[DD-PBE0 on r2SCAN+rVV10 geometries] Pb-substituted perovskite BaTiO₃ (1 Pb on Ba sites per 8 formula units), SG R3m, σij = 0 (remark: not checked against measurements): calculated VBM–CBM gap = 3.8 eV
[HSE06 on r2SCAN+rVV10 geometries] BaZrO₃ (perovskite) with vacancy concentrations of 1/8 V_Zr and 2/8 V_O per formula unit, lowest-energy configuration found, zero stress, space group Pm (remark: not checked against measurements): calculated VBM–CBM gap = 4.1 eV
[DFT (PBEsol)] Ge- and Sn-codoped o-ZrO₂ (Pca2₁), Ge at 3.12% and Sn at 3.12% of the cation sublattice, σ = 0, single SQS configuration, Zr₃₀GeSnO₆₄ (remark: not checked against measurements): calculated VBM–CBM gap (counting any defect levels) = 3.6 eV
[HSE06 on r2SCAN+rVV10 geometries] zincblende Al₀.₇₅Sc₀.₂₅N with 2.08% of the cations replaced by Si and 2.08% of the anions by C, σ = 0, single SQS configuration, Al₃₅Sc₁₂SiCN₄₇ (remark: this method missed its lab check): calculated VBM–CBM gap (counting any defect levels) = 3.4 eV
[HSE06 on r2SCAN+rVV10 geometries] wurtzite ZnO containing 33.3 at.% manganese relative to total cations, σ = 0, single SQS configuration, Zn₃₂Mn₁₆O₄₈ (remark: this method missed its lab check; an electronic state is unsure; a structure has almost no gap, so the k-mesh may be too coarse): calculated VBM–CBM gap (counting any defect levels) = 1.1 eV
[DFT-LDA] bilayer van der Waals heterostructure of MgCl₂ on GaS with parallel AbbA BcA stacking, anion positions in capital letters, lowest plane first, strained to remove the lattice mismatch (remark: not checked against measurements): calculated VBM–CBM gap = 2.4 eV
[DFT-LDA] polar orthorhombic (space group No. 29) HfO₂ co-substituted with La (3.12% of cation sites) and Y (3.12% of cation sites) plus compensating O-site vacancies (1.56% of O sites), σ = 0, single SQS configuration, Hf₃₀LaYO₆₃ (remark: not checked against measurements): calculated VBM–CBM gap (counting any defect levels) = 3.5 eV
[DFT-LDA] vacancy-compensated Zn-doped Pca2₁ ZrO₂, Zn on 3.12% of cation sites and vacancies on 1.56% of O sites, (001) film, +2% biaxial strain, one Zr₃₁ZnO₆₃ SQS (remark: not checked against measurements): calculated VBM–CBM gap (counting any defect levels) = 3.4 eV
[HSE06 hybrid DFT] (Mg, Nb) co-doped monoclinic ZrO₂ (P21/c) with 6.25% Mg and 12.5% Nb on the cation sites, σ = 0, single SQS configuration, Zr₂₆Nb₄Mg₂O₆₄ (remark: not checked against measurements): calculated VBM–CBM gap (counting any defect levels) = 4.7 eV
[HSE06 on r2SCAN+rVV10 geometries] vacancy-compensated Gd-doped Pca2₁ Hf₀.₇₅Zr₀.₂₅O₂, Gd on 6.25% of cation sites and vacancies on 1.56% of O sites, σ = 0, single SQS configuration, Hf₂₃Zr₇Gd₂O₆₃ (remark: not checked against measurements; 4f levels left out): calculated VBM–CBM gap (counting any defect levels) = 4.9 eV
[rev-vdW-DF2 with spin-orbit coupling] bilayer of GaSe-type Ga2SSe (S-Ga-Ga-Se from the bottom) on GaS in AbbA CbbC stacking, anion positions in capital letters, lowest plane first, strained to remove the lattice mismatch (remark: not checked against measurements): calculated VBM–CBM gap = 1.8 eV
[r2SCAN+rVV10] (Hf, C)-codoped rock-salt Al₀.₆₇Sc₀.₃₃N with 8.33% of the cations replaced by Hf and 8.33% of the anions by C, σ = 0, single SQS configuration, Al₂₈Sc₁₆Hf₄C₄N₄₄ (remark: the same calculation in HSE06 missed its lab check): calculated VBM–CBM gap (counting any defect levels) = 0.9 eV
[rev-vdW-DF2 with spin-orbit coupling] 6L MoS₂ (AbA/BcB/CaC/AbA/CaC/BcB), stacking order: bottom → top, anions: uppercase (remark: not checked against measurements): calculated VBM–CBM gap = 0.9 eV
[HSE06 on r2SCAN+rVV10 geometries] defective SrZrO₃ in the perovskite structure with 1 Sr vacancy and 1 Zr-site W per 8 f.u., lowest in energy of the arrangements tried, cell shape and volume relaxed, space group P1 (remark: not checked against measurements): calculated VBM–CBM gap = 3.9 eV
[r2SCAN+rVV10] Dy-doped zinc-blende GaN (4.17% of cations replaced), σ = 0, single SQS configuration, Ga₄₆Dy₂N₄₈ (remark: the same calculation in HSE06 missed its lab check; 4f levels left out): calculated VBM–CBM gap (counting any defect levels) = 2.2 eV
[HSE06 on r2SCAN+rVV10 geometries] Pca21 HfO₂ with Se replacing 1.56% of the anions, no external stress, supercell composition Hf₃₂O₆₃Se (remark: not checked against measurements): calculated VBM–CBM gap (counting any defect levels) = 4.6 eV
[HSE06 on r2SCAN+rVV10 geometries] vacancy-compensated La-doped Pca2₁ HfO₂, La on 6.25% of cation sites and vacancies on 1.56% of O sites, (001)-oriented film at +3% epitaxial strain, biaxial, one Hf₃₀La₂O₆₃ special quasirandom structure, uniform switching through the Pbcm phase, oxygen ions passing through the cation planes: calculated VBM–CBM gap (at the transition state) = 4.6 eV
[HSE06 on r2SCAN+rVV10 geometries] wurtzite-type Al₀.₇₅Sc₀.₂₅N with magnesium substituted on 2.08% and hafnium on 2.08% of the cation sites, zero stress, one Al₃₄Sc₁₂HfMgN₄₈ SQS supercell, coherent switching path through the planar layered-hexagonal structure: calculated VBM–CBM gap (at the transition state) = 3.2 eV
[DFT (PBEsol)] antipolar Pbca phase of HfO₂ with Y and Mo substituted on 6.25% and 3.12% of the cation sites, respectively, σ = 0, single SQS configuration, Hf₂₉Y₂MoO₆₄ (remark: not checked against measurements): calculated VBM–CBM gap (counting any defect levels) = 1.9 eV
[HSE06 on r2SCAN+rVV10 geometries] wurtzite Al0.75Sc0.25N with Mg on 2.08% of the cation sites and Zr on 2.08% of the cation sites, stress-free, one quasi-random Al34Sc12ZrMgN48 cell (remark: this method missed its lab check): calculated VBM–CBM gap (counting any defect levels) = 4.7 eV
[r2SCAN+rVV10] perovskite CaTiO₃ with 4 K on the Ca site and 4 Nb on the Ti site in 8 formula units, single SQS, zero stress, space group P1 (remark: not checked against measurements): calculated VBM–CBM gap = 2.4 eV
[HSE06 on r2SCAN+rVV10 geometries] wurtzite AlN with Li on 8.33% of the cation sites and P on 8.33% of the cation sites, stress-free, one quasi-random Al40Li4P4N48 cell (remark: this method missed its lab check): calculated VBM–CBM gap (counting any defect levels) = 2.7 eV
[HSE06 on r2SCAN+rVV10 geometries] B1-phase GaN with Li occupying 4.17% and Ti occupying 8.33% of cation sites, σ = 0, single SQS configuration, Ga₄₂Ti₄Li₂N₄₈ (remark: this method missed its lab check): calculated VBM–CBM gap (counting any defect levels) = 2.4 eV
[DFT-LDA] (111)-oriented rock-salt MgO/ZnO superlattice, fully relaxed R-3m cell, repeat of 2 + 2 cation layers (remark: not checked against measurements): calculated VBM–CBM gap = 2.5 eV